Computed values

PBE predicts that the wurtzite gallium nitride(10-10) surface (P6<sub>3</sub>mc) (film 8.4 angstroms in thickness) has a surface energy of 1.53 J/m2.
PBEsol predicts that Ge at the Al position in aluminum phosphate (I-4) (1/5 substitution) has a substitution energy of 5.98 eV.
r²SCAN predicts that the Hf<sub>2</sub>ZrCN<sub>2</sub>(10-10) surface (P-3m1) (film 11.2 angstroms in thickness) (remark: doubtful: it includes the strain energy of another functional's geometry) has a surface energy of 2.92 J/m2.
PBE gives neutral Li at an interstitial site in PZT 50/50 (Amm2) (simulation box of 30 atoms) a greatest distance moved by any host atom of 0.311 angstrom.
MACE-MPA-0 (machine-learned potential) gives Bi at the Se position in WMoSeTe<sub>3</sub> (P3m1) (1/4 substitution) (remark: doubtful: it includes the strain energy of another functional's geometry) a substitution energy of 2.03 eV.
PBEsol predicts that the NaMnH<sub>4</sub>(010) surface (Cmmm) (film 10.2 angstroms in thickness) has a density of states within about 0.2 eV of the Fermi energy of 0.224 states/eV per atom, a spin polarization ratio near the Fermi energy of -72.54 % and a largest single-site spin moment (m<sub>max</sub>) of 2.817 μB.
LDA gives S at the N position in molybdenum mononitride (P6<sub>3</sub>/mmc) (1/16 substitution) (remark: doubtful: it includes the strain energy of another functional's geometry) a substitution energy of 2.35 eV.
rev-vdW-DF2 gives Br at the Se position (next to 2 Pt and 1 Se) in PtPdSe<sub>2</sub>S<sub>2</sub> (P-1) (dopant: Br, 25%) an a-axis lattice constant of 5.546 angstrom, a b of 5.705 angstrom, a cell length c of 8.185 angstrom, an average distance from the impurity site to the 3 nearest atoms of 2.738 angstrom and a change in cell volume per atom of 1.494 %.
PBEsol predicts that the (10-10) surface of AuCuSb2 (P-3m1) (14.9 Å film) has a work function Φ of 4.44 eV.
PBE predicts that the (11-20) surface of SnHfGe2 (R3m) (13.0 Å film) (remark: doubtful: the cells may differ in a second way, such as a distortion that only some of them made, so their differences needn't come from the stated change) has a density of states within about 0.2 eV of the Fermi energy of 0.461 states/eV per atom.
PET-OMat-S (machine-learned potential) gives a neutral Zn monovacancy (site 1 of 2) in MgCd<sub>2</sub>Zn<sub>2</sub>Te<sub>5</sub> (Cm) (30-atom supercell, elemental reference states) a formation enthalpy of 2.25 eV.
PET-OMat-S (machine-learned potential) gives the PtNiGeSi(100) surface (Pmn2<sub>1</sub>) (film 7.0 angstroms in thickness) a surface energy of 1.27 J/m2.